First-principles data

Task: estimate the DFT-PBEsol result for rhombohedral RbCsHCl (space group R3m, no. 160) (remark: without LO-TO splitting).
Answer: top optical phonon 549 cm-1

Q: What does SevenNet-0 (machine-learned potential) give for tetragonal Mn2LaGeSi (space group I4mm, no. 107)?
A: The elastic constant C44 is 42.03 GPa, the Poisson's ratio (Hill average) is 0.335, the longitudinal speed of sound in a polycrystal is 4.638 km/s, the transverse speed of sound in a polycrystal is 2.309 km/s and the elastic Debye temperature is 296.1 K.

Q: What does DFT-PBEsol give for NiAsSe (space group Pmn21)?
A: The calculated band gap is 0.00 eV.

Q: What does DFT-PBEsol give for monoclinic SnSi2Ge3 (space group Cm, no. 8) (-2% isotropic strain within the (001) plane) (remark: without LO-TO splitting)?
A: The top optical phonon is 476 cm-1.

Task: estimate the B1WC result for trigonal TiCsO6Cl (space group P312, no. 149) (-2.4% isotropic strain within the (0001) plane).
Answer: calculated smallest direct gap 3.125 eV

Task: estimate the DFT-r2SCAN result for Rb2MgZn2Se4 (space group C2/m).
Answer: mean electron mass 0.22 m_e

Task: estimate the MACE-MPA-0 (machine-learned potential) result for FeCoNi2 (space group P4/mmm).
Answer: energy of formation -0.05 eV/atom

Q: What does r2SCAN-L give for rhombohedral TiHfMg2O6 (space group R3, no. 146) (uniaxial strain ∥ [0001]: +0.75%)?
A: The volume is 10.8 Å³/atom.

Q: What does DFT-HSE06 give for hexagonal SnCuZr (space group P63mc, no. 186)?
A: The lowest optical phonon at the zone centre (negative if imaginary) is 81.55 cm⁻¹.

Task: estimate the DFT-PBEsol result for tetragonal Al6CoLa (space group P4/mmm, no. 123).
Answer: density of states within about 0.2 eV of the Fermi level 0.416 states/eV per atom, shear modulus (Hill average) 54.99 GPa, Young's modulus (Hill average) 137.4 GPa, elastic constant C11 159.4 GPa, elastic constant C12 54.82 GPa and elastic constant C13 58.20 GPa

Task: estimate the PET-MAD-S 1.6 (machine-learned potential) result for trigonal Zn4Mg2Se5Te (space group P3, no. 143).
Answer: volume 24.9 Å³/atom

Q: What does HSE03 give for Rb3YCl6 (space group R-3) (on the lattice of Rb3YBr6) (remark: without LO-TO splitting)?
A: The top optical phonon is 238 cm-1.